Relaxed structures from a DFT study of N on O's site near the interface of amorphous HfO2 on amorphous InGaZn4O7

They can include metastable forms and reference structures, such as a clean host or a free molecule. Learned potentials proposed many of the starting structures, and made any amorphous part.

A periodic cell (Ga11Hf40In11NO156Zn44, charge +1), relaxed in HSE06:
263
Lattice="11 0 0 0 11 0 0 0 26.5684" pbc="T T T"
N 4.694 8.577 0.24
O 2.947 6.474 0.631
O 10.944 7.17 0.579
O 6.059 8.611 0.831
In 1.418 2.552 0.85
O 9.536 9.521 0.955
Zn 0.04 10.803 1.009
Zn 7.269 6.988 1.117
O 1.862 9.994 1.197
O 6.089 5.471 1.331
Zn 2.937 8.402 1.379
O 5.298 0.004 1.473
Zn 5.823 1.876 1.463
O 1.244 4.505 1.462
In 7.798 10.556 1.6
Zn 3.347 0.102 1.923
O 10.814 1.582 2.023
Zn 4.352 5.987 2.011
Zn 10.098 7.926 2.2
O 7.752 1.493 2.286
O 2.607 1.842 2.433
O 5.351 3.232 2.692
O 8.861 4.138 2.701
Zn 6.879 4.354 2.741
Zn 5.328 9.183 2.733
Ga 9.265 2.374 2.778
O 8.339 7.258 2.755
O 4.116 7.742 2.931
Zn 1.4 5.176 3.213
O 7.004 9.929 3.498
O 3.378 5.381 3.646
Zn 0.953 1.813 3.688
O 0.05 6.516 3.67
In 3.652 3.199 3.763
O 10.233 9.175 3.923
O 3.995 10.515 3.865
In 8.988 5.72 4.136
Zn 5.741 0.306 4.368
O 1.645 3.505 4.415
O 9.915 1.867 4.507
Zn 8.205 8.709 4.461
O 2.144 8.36 4.632
O 7.057 4.872 4.651
Ga 3.534 6.996 4.669
Zn 10.127 10.946 4.732
Ga 0.363 7.953 4.789
O 1.297 0.321 5.073
O 4.936 2.058 5.065
Ga 2.754 10.043 5.111
Zn 6.297 3.36 5.503
O 8.245 7.2 5.661
O 5.008 7.382 5.706
Zn 0.999 4.671 5.908
O 10.004 4.962 5.861
Zn 9.53 3.065 6.099
Zn 6.483 6.145 6.1
O 8.863 10.383 6.087
O 2.351 6.074 6.268
O 6.017 10.849 6.317
Ga 1.173 1.358 6.637
O 0.04 7.909 6.586
O 7.736 2.415 6.725
Zn 4.654 1.262 6.801
Zn 5.342 8.983 6.757
O 3.359 9.627 6.83
Ga 7.671 0.505 6.932
O 0.434 2.995 6.922
O 5.326 4.507 6.904
In 9.425 6.562 7.328
O 2.822 1.179 7.426
Zn 10.166 9.564 7.369
Zn 3.681 5.29 7.517
Zn 1.898 7.588 7.604
O 0.08 0.305 7.683
O 7.606 5.529 7.986
In 6.561 3.658 8.429
O 6.324 8.34 8.354
O 5.235 2.013 8.507
Ga 2.667 10.468 8.45
O 7.684 0.252 8.736
Zn 0.624 3.887 8.723
O 10.68 5.586 8.723
O 9.377 8.388 8.746
O 1.448 9.101 8.791
O 2.591 4.155 8.914
O 3.455 6.894 8.853
Zn 3.304 2.357 9.213
Ga 0.24 0.917 9.426
Zn 4.622 8.345 9.469
Zn 5.736 0.534 9.63
In 6.739 6.457 9.623
O 4.184 10.245 9.591
O 2.034 0.757 9.827
O 10.686 2.584 9.814
In 7.696 9.341 9.8
O 5.343 4.902 10.03
In 10.937 8.947 10.28
Zn 8.26 1.356 10.425
O 7.363 3.125 10.398
O 10.11 10.87 10.367
In 3.298 5.512 10.466
Ga 10.281 5.928 10.461
O 8.434 6.114 10.876
O 6.068 7.996 10.853
O 4.069 2.088 11.036
O 0.53 7.136 11.044
O 6.914 10.985 11.089
Zn 5.566 3.351 11.364
O 8.938 8.865 11.481
In 3.326 10.982 11.53
Zn 8.436 4.262 11.631
O 10.437 4.558 11.704
Zn 10.778 2.624 11.772
O 1.591 9.815 11.925
O 3.711 6.945 12.031
O 2.317 4.607 12.099
Zn 2.051 7.967 12.161
Zn 9.425 10.617 12.232
O 9.089 1.6 12.286
Zn 2.76 2.669 12.413
Zn 8.31 7.388 12.545
Ga 5.168 7.957 12.568
O 4.717 9.746 12.579
Zn 6.376 10.79 12.941
O 1.03 1.84 12.984
Zn 0.562 5.448 13.077
O 5.154 4.013 13.172
O 6.546 7.034 13.415
O 3.741 0.948 13.453
O 8.195 4.101 13.558
Zn 3.489 5.09 13.651
Zn 1.046 10.87 13.698
O 6.556 1.618 13.785
O 1.4 7.124 13.77
Ga 8.283 2.272 13.858
O 9.563 6.661 13.877
O 10.207 9.979 13.875
Zn 6.505 5.09 13.969
Zn 10.752 8.127 14.328
O 7.175 9.597 14.285
O 2.969 3.197 14.419
O 10.943 4.272 14.644
Zn 4.079 10.268 14.603
Hf 4.824 2.234 14.684
O 4.522 8.207 14.717
O 2.19 9.734 14.892
Hf 1.145 2.694 14.995
O 9.315 1.535 15.186
Hf 9.292 5.264 15.348
Hf 2.583 7.718 15.411
Hf 8.751 10.332 15.376
O 3.112 5.761 15.455
Hf 6.519 7.851 15.517
O 0.984 0.864 15.615
O 7.28 5.899 15.608
O 4.782 0.693 16.023
O 5.126 3.774 16.048
O 8.484 8.348 16.103
O 8.214 3.773 16.248
O 0.653 7.951 16.152
O 7.548 0.47 16.551
O 10.257 10.001 16.623
O 1.846 3.307 16.82
Hf 1.317 10.273 16.866
O 5.406 6.568 17.015
O 5.884 9.104 17.005
Hf 3.404 4.622 17.128
O 9.832 6.028 17.134
Hf 8.75 2.068 17.226
O 2.908 8.758 17.186
Hf 6.611 4.72 17.371
Hf 10.103 8.04 17.453
Hf 5.86 0.069 17.667
O 1.959 0.677 18.098
O 10.273 3.504 18.07
Hf 4.489 7.93 18.173
O 10.168 1.03 18.301
O 7.266 2.868 18.336
O 2.995 6.215 18.325
Hf 0.93 2.286 18.52
O 4.907 4.259 18.506
O 0.336 9.385 18.65
O 7.708 5.835 18.767
O 8.761 8.657 18.908
O 7.513 0.282 19.008
O 4.737 9.877 18.968
O 5.106 1.48 19.219
O 2.346 3.783 19.218
Hf 9.59 5.084 19.19
O 0.328 6.847 19.348
Hf 9.378 10.596 19.576
O 5.64 7.399 19.814
Hf 4.205 3.211 20.091
Hf 1.88 5.671 20.069
Hf 7.681 7.609 20.227
Hf 7.225 1.98 20.304
O 8.666 3.631 20.388
Hf 1.081 8.751 20.373
O 0.656 1.979 20.529
O 2.771 7.555 20.636
Hf 4.378 10.952 20.572
O 10.974 4.659 20.731
O 2.424 10.274 20.66
O 8.999 1.121 20.84
O 9.024 6.378 20.935
O 5.91 3.388 21.129
O 10.901 10.329 21.061
O 3.358 1.648 21.201
O 3.587 4.983 21.198
O 8.402 9.493 21.282
O 6.191 0.501 21.423
Hf 10.035 2.726 21.563
Hf 4.722 7.358 21.654
Hf 1.603 0.718 21.873
O 4.783 9.405 21.872
O 6.774 7.927 22.104
O 0.002 7.967 22.084
O 1.414 5.938 22.333
Hf 10.256 5.889 22.454
O 5.792 5.876 22.643
Hf 6.731 9.969 22.592
O 7.88 2.522 22.69
Hf 9.993 9.851 22.888
O 10.854 1.155 22.96
O 1.765 3.221 22.963
Hf 6.549 4.057 22.98
Hf 2.948 4.683 23.131
O 1.495 9.739 23.107
O 10.328 3.938 23.19
O 3.606 7.237 23.357
O 8.32 5.494 23.483
Hf 1.587 7.7 23.496
O 8.335 10.869 23.527
O 4.625 3.528 23.654
O 2.377 0.963 23.835
O 8.903 8.253 23.787
Hf 7.146 7.093 24.07
O 5.717 0.716 24.278
O 6.146 8.957 24.409
Hf 0.531 2.494 24.493
O 0.023 6.777 24.544
Hf 7.787 1.485 24.598
Hf 4.028 1.948 24.86
Zn 9.131 4.135 24.883
O 2.454 5.693 24.852
O 10.771 9.719 24.889
O 7.17 3.547 24.967
O 9.538 2.119 25.118
Hf 1.828 10.455 25.112
O 5.654 6.117 25.237
O 2.35 8.466 25.282
Hf 3.957 7.1 25.472
O 2.366 2.954 25.599
O 10.969 4.147 25.73
Hf 9.833 8.126 25.683
O 3.666 0.101 25.832
Hf 5.552 10.287 25.904
O 8.127 7.118 25.956
O 0.781 0.951 26.074
O 7.367 0.21 26.248
Zn 5.91 4.385 26.244
O 5.056 2.639 26.418
Hf 1.072 5.681 26.393

A periodic cell (Ga11Hf40In11NO156Zn44, net moment 1 μB), relaxed in HSE06:
263
Lattice="11 0 0 0 11 0 0 0 26.5684" pbc="T T T"
N 4.345 8.68 0.167
O 10.95 7.116 0.546
O 2.94 6.398 0.66
In 1.46 2.49 0.855
O 6.71 8.939 0.872
O 9.681 9.488 0.878
Zn 7.34 7.092 1.098
Zn 0.147 10.764 1.055
O 6.17 5.54 1.321
Zn 5.902 1.829 1.438
O 5.198 0.023 1.511
O 1.232 4.442 1.482
Zn 2.869 8.35 1.474
O 1.835 9.945 1.542
In 7.938 10.491 1.566
O 10.858 1.56 2.026
Zn 4.413 5.986 1.991
Zn 3.333 0.056 2.12
Zn 10.168 7.916 2.178
O 7.809 1.418 2.303
O 2.628 1.853 2.47
Zn 5.474 9.156 2.463
O 5.39 3.256 2.605
O 8.896 4.103 2.696
Zn 6.922 4.375 2.712
Ga 9.299 2.34 2.77
O 8.432 7.221 2.773
O 4.239 7.759 2.911
Zn 1.468 5.148 3.217
O 7.035 9.918 3.544
O 3.44 5.392 3.635
Zn 0.987 1.82 3.715
In 3.728 3.191 3.746
O 0.115 6.488 3.668
O 10.258 9.152 3.92
O 3.994 10.548 3.987
In 9.054 5.685 4.127
Zn 5.786 0.207 4.378
O 1.722 3.501 4.447
Zn 8.202 8.632 4.387
O 9.96 1.861 4.507
O 7.102 4.867 4.637
Ga 3.623 7.022 4.622
O 2.19 8.329 4.607
Zn 10.134 10.924 4.722
Ga 0.401 7.937 4.777
O 5.02 2.056 5.035
O 1.286 0.291 5.098
Ga 2.745 10.016 5.157
Zn 6.361 3.355 5.492
O 8.288 7.18 5.663
O 5.044 7.363 5.737
Zn 1.051 4.665 5.921
O 10.049 4.946 5.867
Zn 9.571 3.048 6.1
Zn 6.534 6.134 6.093
O 8.91 10.422 6.127
O 2.379 6.07 6.287
O 6.022 10.841 6.373
Ga 1.197 1.337 6.65
O 0.082 7.922 6.58
O 7.771 2.418 6.744
Zn 4.683 1.295 6.772
Zn 5.364 8.977 6.76
Ga 7.689 0.507 6.948
O 0.466 2.976 6.935
O 5.362 4.497 6.898
O 3.309 9.514 6.879
In 9.467 6.56 7.322
O 2.863 1.133 7.411
Zn 10.189 9.559 7.365
Zn 3.719 5.298 7.5
Zn 1.99 7.645 7.56
O 0.143 0.274 7.723
O 7.634 5.53 7.991
In 6.589 3.658 8.425
O 6.35 8.345 8.369
O 5.252 2.019 8.504
Ga 2.672 10.456 8.47
Zn 0.648 3.885 8.727
O 10.68 5.568 8.736
O 7.703 0.26 8.756
O 9.399 8.386 8.752
O 1.482 9.076 8.848
O 2.615 4.148 8.911
O 3.504 6.892 8.86
Zn 3.332 2.355 9.209
Ga 0.262 0.917 9.45
Zn 4.64 8.354 9.478
Zn 5.75 0.533 9.619
In 6.746 6.463 9.614
O 4.201 10.25 9.601
O 2.061 0.77 9.836
O 10.699 2.585 9.818
In 7.711 9.344 9.804
O 5.36 4.903 10.034
In 10.943 8.938 10.284
Zn 8.263 1.357 10.436
O 7.373 3.127 10.403
O 10.131 10.869 10.39
In 3.313 5.513 10.458
Ga 10.278 5.926 10.466
O 8.432 6.121 10.881
O 6.073 7.99 10.865
O 4.081 2.095 11.044
O 0.518 7.13 11.075
O 6.915 10.985 11.096
Zn 5.574 3.357 11.364
O 8.938 8.867 11.487
In 3.337 10.987 11.534
Zn 8.428 4.272 11.636
O 10.427 4.56 11.714
Zn 10.768 2.63 11.775
O 1.604 9.819 11.938
O 2.31 4.614 12.084
O 3.712 6.933 12.052
Zn 2.055 7.968 12.169
Zn 9.426 10.619 12.24
O 9.084 1.603 12.295
Zn 2.754 2.679 12.4
Zn 8.303 7.391 12.549
Ga 5.169 7.957 12.572
O 4.718 9.745 12.585
Zn 6.374 10.793 12.944
O 1.028 1.843 12.973
Zn 0.555 5.463 13.076
O 5.148 4.021 13.17
O 6.543 7.039 13.425
O 3.731 0.947 13.457
O 8.182 4.107 13.56
Zn 3.482 5.107 13.634
Zn 1.049 10.869 13.694
O 6.544 1.626 13.785
O 1.396 7.132 13.779
Ga 8.272 2.279 13.863
O 9.555 6.667 13.885
O 10.204 9.98 13.881
Zn 6.492 5.095 13.979
Zn 10.747 8.129 14.34
O 7.171 9.602 14.288
O 2.957 3.204 14.403
O 10.93 4.276 14.638
Zn 4.074 10.27 14.609
Hf 4.81 2.243 14.68
O 4.516 8.214 14.726
O 2.185 9.734 14.899
Hf 1.134 2.698 14.982
O 9.304 1.538 15.187
Hf 9.28 5.267 15.353
O 3.103 5.765 15.443
Hf 2.578 7.723 15.426
Hf 8.745 10.336 15.379
Hf 6.51 7.858 15.528
O 0.976 0.866 15.596
O 7.269 5.906 15.614
O 4.771 0.702 16.021
O 5.104 3.781 16.038
O 8.475 8.357 16.113
O 8.193 3.774 16.237
O 0.647 7.952 16.162
O 7.536 0.472 16.549
O 10.252 10.005 16.623
O 1.826 3.319 16.804
Hf 1.309 10.285 16.867
O 5.388 6.58 17.016
O 5.874 9.112 17.01
Hf 3.383 4.633 17.122
O 9.82 6.037 17.134
Hf 8.727 2.079 17.228
O 2.903 8.776 17.195
Hf 6.595 4.725 17.373
Hf 10.099 8.047 17.468
Hf 5.848 0.079 17.668
O 1.939 0.708 18.077
O 10.247 3.516 18.053
Hf 4.476 7.934 18.188
O 10.149 1.04 18.295
O 7.241 2.874 18.332
O 2.976 6.23 18.31
Hf 0.904 2.311 18.51
O 4.883 4.268 18.495
O 0.326 9.403 18.648
O 7.68 5.826 18.748
O 8.747 8.672 18.916
O 7.497 0.3 19.007
O 4.741 9.883 18.973
O 5.087 1.49 19.21
O 2.321 3.803 19.2
Hf 9.554 5.099 19.185
O 0.308 6.872 19.333
Hf 9.36 10.611 19.568
O 5.626 7.416 19.834
Hf 4.182 3.229 20.083
Hf 1.85 5.684 20.07
Hf 7.203 1.99 20.318
Hf 7.658 7.671 20.274
O 8.651 3.634 20.371
Hf 1.069 8.769 20.372
O 0.63 1.999 20.514
O 2.76 7.571 20.615
O 2.398 10.309 20.573
Hf 4.356 10.971 20.56
O 10.947 4.674 20.715
O 8.981 1.125 20.844
O 8.99 6.401 20.919
O 5.89 3.418 21.105
O 10.877 10.341 21.051
O 3.33 1.667 21.178
O 3.56 4.988 21.183
O 8.352 9.515 21.284
O 6.159 0.519 21.425
Hf 10.011 2.737 21.563
Hf 4.689 7.391 21.674
Hf 1.581 0.718 21.835
O 4.721 9.441 21.895
O 6.718 7.973 22.137
O 10.956 7.992 22.065
O 1.393 5.952 22.301
Hf 10.221 5.896 22.453
O 7.849 2.544 22.655
O 5.737 5.895 22.662
Hf 6.633 10.023 22.68
Hf 9.898 9.866 22.849
O 10.845 1.155 22.941
O 1.73 3.263 22.968
Hf 6.536 4.077 22.963
O 1.627 9.726 23.007
Hf 2.94 4.696 23.128
O 10.296 3.95 23.181
O 8.273 5.503 23.423
O 3.551 7.242 23.36
Hf 1.527 7.71 23.471
O 8.293 10.896 23.542
O 4.61 3.511 23.635
O 2.364 1.002 23.779
O 8.836 8.282 23.786
Hf 7.111 7.093 24.093
O 5.726 0.65 24.238
Hf 0.535 2.474 24.488
O 10.953 6.733 24.472
O 6.114 8.94 24.467
Hf 7.757 1.513 24.633
O 10.8 9.656 24.74
Hf 4.057 1.913 24.855
Zn 9.132 4.149 24.873
O 2.409 5.67 24.853
O 7.175 3.587 24.952
Hf 1.847 10.443 24.989
O 9.541 2.109 25.086
O 5.604 6.152 25.275
O 2.197 8.43 25.276
Hf 3.874 7.101 25.478
O 2.379 2.908 25.607
Hf 9.844 8.098 25.643
O 10.967 4.109 25.722
O 3.663 0.045 25.754
O 8.192 6.993 25.902
Hf 5.576 10.235 26.017
O 0.812 0.87 26.05
O 7.322 0.384 26.297
Zn 5.92 4.412 26.261
O 5.105 2.625 26.379
Hf 1.072 5.618 26.422

A periodic cell (Ga11Hf40In11NO156Zn44, charge -1), relaxed in HSE06:
263
Lattice="11 0 0 0 11 0 0 0 26.5684" pbc="T T T"
O 7.632 8.803 0.167
N 4.737 8.549 0.369
O 10.846 7.218 0.538
O 2.911 6.533 0.614
In 1.599 2.623 0.785
Zn 7.414 6.969 0.95
O 9.87 9.647 1.072
Zn 0.276 10.913 1.1
Zn 6.04 1.791 1.311
O 6.151 5.543 1.315
O 1.305 4.556 1.399
Zn 2.946 8.456 1.376
O 1.948 10.048 1.518
In 7.998 10.477 1.472
O 5.345 10.96 1.493
Zn 4.406 6.116 1.939
O 10.983 1.7 2.009
Zn 3.459 0.116 2.086
Zn 10.217 7.988 2.224
Zn 5.453 9.01 2.246
O 7.915 1.34 2.35
O 2.732 1.916 2.385
O 5.527 3.138 2.575
O 8.925 4.092 2.661
Zn 6.949 4.37 2.677
O 8.466 7.17 2.7
Ga 9.37 2.339 2.75
O 4.172 7.773 2.988
Zn 1.538 5.154 3.171
O 6.997 9.738 3.333
O 3.514 5.363 3.598
Zn 1.082 1.836 3.676
In 3.833 3.203 3.688
O 0.163 6.47 3.68
O 10.261 9.118 3.98
O 3.996 10.61 3.972
In 9.099 5.658 4.086
Zn 5.835 0.111 4.263
Zn 8.191 8.542 4.273
O 1.789 3.506 4.406
O 10.011 1.858 4.495
O 7.139 4.849 4.613
Ga 3.622 6.988 4.65
O 2.193 8.331 4.675
Zn 10.16 10.924 4.704
Ga 0.418 7.907 4.81
O 5.061 2.047 5.007
O 1.317 0.303 5.069
Ga 2.774 10.022 5.134
Zn 6.404 3.329 5.459
O 8.31 7.16 5.626
O 10.078 4.931 5.847
O 5.056 7.327 5.765
Zn 1.084 4.643 5.87
Zn 9.603 3.032 6.075
Zn 6.558 6.11 6.059
O 8.94 10.444 6.119
O 2.417 6.056 6.251
O 6.071 10.817 6.279
Ga 1.224 1.329 6.628
O 0.097 7.888 6.614
Zn 4.706 1.26 6.714
O 7.802 2.415 6.742
Zn 5.393 8.965 6.737
Ga 7.702 0.505 6.93
O 0.501 2.971 6.917
O 5.394 4.481 6.882
O 3.359 9.541 6.867
In 9.48 6.535 7.299
Zn 10.188 9.551 7.346
O 2.889 1.139 7.398
Zn 3.756 5.294 7.481
Zn 2.01 7.634 7.553
O 0.18 0.259 7.71
O 7.658 5.518 7.979
In 6.614 3.635 8.401
O 6.364 8.342 8.359
O 5.274 1.992 8.464
Ga 2.697 10.456 8.455
O 7.699 0.247 8.741
Zn 0.674 3.879 8.706
O 10.691 5.553 8.725
O 9.406 8.39 8.747
O 3.52 6.88 8.836
O 1.516 9.069 8.844
O 2.64 4.145 8.898
Zn 3.361 2.347 9.177
Ga 0.283 0.912 9.436
Zn 4.651 8.345 9.467
Zn 5.762 0.528 9.614
In 6.76 6.457 9.592
O 4.217 10.242 9.6
O 2.08 0.764 9.824
O 10.726 2.581 9.807
In 7.719 9.338 9.802
O 5.378 4.898 10.026
In 10.954 8.942 10.263
Zn 8.278 1.338 10.436
O 7.385 3.11 10.388
In 3.331 5.507 10.45
O 10.142 10.878 10.386
Ga 10.29 5.918 10.452
O 8.444 6.114 10.866
O 6.096 7.987 10.851
O 4.093 2.095 11.025
O 0.522 7.131 11.054
O 6.926 10.982 11.096
Zn 5.582 3.352 11.356
O 8.955 8.872 11.485
In 3.347 10.981 11.526
Zn 8.438 4.261 11.616
O 10.437 4.551 11.701
Zn 10.775 2.619 11.767
O 1.605 9.821 11.93
O 3.717 6.968 11.996
O 2.328 4.611 12.08
Zn 2.05 7.966 12.154
O 9.093 1.592 12.303
Zn 9.45 10.611 12.257
Zn 2.757 2.665 12.392
Zn 8.313 7.39 12.531
Ga 5.178 7.961 12.559
O 4.739 9.752 12.581
O 1.029 1.827 12.969
Zn 6.397 10.794 12.955
Zn 0.55 5.456 13.075
O 5.143 4.018 13.165
O 3.738 0.946 13.445
O 6.556 7.051 13.411
O 8.172 4.097 13.534
Zn 3.464 5.066 13.664
Zn 1.055 10.857 13.7
O 6.547 1.627 13.795
O 1.403 7.122 13.765
Ga 8.278 2.27 13.875
Zn 6.486 5.107 13.95
O 9.563 6.654 13.858
O 10.209 9.966 13.909
O 7.189 9.615 14.313
O 2.941 3.184 14.398
Zn 10.747 8.108 14.361
O 10.921 4.254 14.62
Zn 4.078 10.268 14.601
Hf 4.807 2.244 14.687
O 4.529 8.209 14.711
O 2.191 9.724 14.885
Hf 1.12 2.674 14.99
O 9.32 1.536 15.199
Hf 9.258 5.247 15.316
Hf 2.59 7.72 15.412
Hf 8.771 10.307 15.434
O 3.084 5.755 15.455
Hf 6.521 7.867 15.54
O 0.984 0.84 15.609
O 7.247 5.902 15.591
O 4.771 0.697 16.017
O 5.066 3.776 16.044
O 8.485 8.342 16.128
O 8.16 3.757 16.202
O 0.659 7.925 16.16
O 7.552 0.459 16.579
O 10.281 9.967 16.694
O 1.808 3.3 16.804
Hf 1.327 10.257 16.891
O 5.382 6.598 17.009
O 5.884 9.119 17.036
O 9.779 6.013 17.071
Hf 8.726 2.091 17.23
Hf 3.343 4.643 17.155
O 2.925 8.78 17.16
Hf 6.578 4.734 17.359
Hf 10.152 7.983 17.526
Hf 5.835 0.089 17.685
O 10.223 3.507 18.049
O 1.91 0.691 18.114
Hf 4.474 7.944 18.194
O 10.122 1.024 18.317
O 7.231 2.881 18.32
O 2.962 6.257 18.34
Hf 0.869 2.303 18.528
O 4.865 4.301 18.492
O 7.668 5.833 18.709
O 0.461 9.279 18.692
O 8.778 8.688 18.931
O 7.447 0.298 19.044
O 4.672 9.926 18.971
O 5.078 1.528 19.211
O 2.283 3.842 19.177
Hf 9.548 5.13 19.17
O 0.168 6.677 19.189
Hf 9.299 10.633 19.626
O 5.591 7.444 19.845
Hf 4.152 3.286 20.096
Hf 1.782 5.694 20.092
Hf 7.172 2.03 20.315
Hf 7.634 7.706 20.28
O 8.62 3.667 20.384
O 0.563 2.045 20.522
Hf 1.092 8.903 20.509
Hf 4.345 0.039 20.572
O 2.68 7.577 20.651
O 2.382 10.399 20.719
O 10.895 4.682 20.78
O 8.94 1.178 20.857
O 8.973 6.441 20.88
O 3.305 1.747 21.149
O 5.877 3.475 21.085
O 10.812 10.402 21.093
O 3.449 4.926 21.248
O 8.309 9.54 21.298
O 6.14 0.569 21.443
Hf 9.952 2.798 21.605
Hf 4.638 7.441 21.716
O 4.744 9.487 21.846
Hf 1.547 0.872 21.912
O 6.701 7.97 22.138
O 10.911 7.971 22.079
O 1.359 5.927 22.341
Hf 10.161 5.925 22.461
O 7.815 2.578 22.661
O 5.632 5.924 22.67
Hf 6.636 10.042 22.674
O 1.582 3.115 22.89
Hf 6.495 4.124 22.944
O 10.794 1.174 23.035
Hf 9.935 9.882 22.964
O 1.356 9.732 23.072
Hf 2.797 4.571 23.186
O 8.16 5.55 23.244
O 10.188 3.997 23.27
O 3.533 7.471 23.39
O 4.556 3.493 23.59
Hf 1.478 7.665 23.553
O 8.285 10.938 23.565
O 2.549 0.864 23.714
O 8.71 8.356 23.897
Hf 7.049 7.073 24.079
O 5.719 0.661 24.212
O 5.938 8.911 24.397
O 10.881 6.766 24.493
Hf 7.751 1.601 24.613
Hf 0.333 2.594 24.565
Hf 4.072 1.875 24.808
O 2.378 5.798 24.789
O 7.146 3.654 24.933
O 10.687 9.694 24.909
Hf 1.804 10.474 25.007
Zn 8.999 4.601 25.086
O 9.477 2.133 25.242
O 5.569 6.141 25.245
O 2.181 8.502 25.335
O 2.342 3.014 25.416
Hf 3.955 7.297 25.526
O 3.681 0.026 25.796
O 10.893 4.235 25.768
O 8.332 6.466 25.76
Hf 9.556 8.251 25.826
O 0.867 0.989 26.036
Hf 5.582 10.214 25.976
Zn 5.837 4.424 26.241
O 7.217 0.521 26.326
O 5.029 2.647 26.373
Hf 1.022 5.787 26.36
